First-principles data

When Mg4Nb2O9 (P-3c1) is calculated with r²SCAN, the high-frequency dielectric constant ε∞ (r2SCAN) is 3.80.
We ran r²SCAN on SrVTeO6 (#149) and found that its volume per atom is 13.7 A^3/atom.
We ran r²SCAN on Co2In3 (C2/m) and found that its net magnetic moment μ is 0.00 μB per atom.
We ran a learned potential, harmonic, on a structure that the potential relaxed and DFT didn't on Li3Cd2In3 (#160) and found that its MLIP-predicted lowest ω_opt(Γ) (< 0 if imaginary) is 34 cm-1, its ML-potential frequency of the top Gamma-point phonon excluding the LO shift is 298 cm-1, its lowest cell-doubling zone-boundary phonon frequency (MLIP, imaginary modes shown as negative) is -34 cm-1, its frequency of the most unstable phonon mode with a machine-learned interatomic potential (negative, or 0 if all modes are stable) is -34 cm-1 and its highest phonon wavenumber calculated with a machine-learning force field is 313 cm-1.
When the (401) surface of BiOS (Cmce) is calculated with r²SCAN+rVV10, the surface formation energy is 0.51 J m-2.
When KSmS2 (#166) is calculated with HSE, the ρ is 3.89 g/cc and the formation energy with respect to competing phases is -185 meV/atom.
We ran r²SCAN+rVV10 on the (021) surface of Sr2Au9Zn3 (C222) and found that its surface formation energy is 1.06 J m-2.
We ran HSE on Nd3NTe3 (#62) (remark: 4f moments left out) and found that its net magnetic moment μ is 0.00 μB per atom.
We ran r²SCAN+rVV10 on the (010) surface of laffittite (AgHgAsS3) and found that its valence band maximum below the vacuum level is 5.79 eV.
When the (032) surface of Li2ZnSnS4 (#7) is calculated with r²SCAN, the surface formation energy is 0.45 J m-2.
When RhIn2Si2 (#12) is calculated with r²SCAN, the compression modulus is 98 GPa.
When BaSr2O3 (#164) is calculated with HSE, the theoretical minimum direct band gap is 4.17 eV, the ρ is 5.42 g/cc and the formation energy with respect to competing phases is 20 meV/atom.